DFT results

Compound; Space group; System; Method; E_vac − EF [eV]
Nb5Pd4P4; I4/m; (110) surface; r2SCAN; 4.11
intermetallic PrPt5 (10-10); P6/mmm, no. 191; -; r2SCAN; 3.36
1T-SiTe2 (10-11); -; -; vdW-DF3-opt2; 5.29
intermetallic KMg2Au3 (120); Cmcm, no. 63; -; r2SCAN; 3.46
zirconium titanium selenide ZrTiSe4; P2/m, no. 10; (001) face; optB86b-vdW; 5.56
magnesium hafnium nitride MgHf5N5; C2/m, no. 12; (010) face; r2SCAN; 2.61
intermetallic TmRuZn (211); Imma, no. 74; -; r2SCAN; 3.66
niobium molybdenum nitride NbMoN2; Pmmn, no. 59; (101) face; r2SCAN; 3.97
nickel silicide Ni4Si; I4/m, no. 87; (231) face, NSP calculation; r2SCAN; 4.96
MoN2; P-6m2; (0001) surface; r2SCAN; 6.73
yttrium aluminum silicide Y2Al3Si; R-3m, no. 166; (20-25) face; r2SCAN; 3.33
Hf2Ag; I4/mmm; (107) surface; PBEsol; 3.92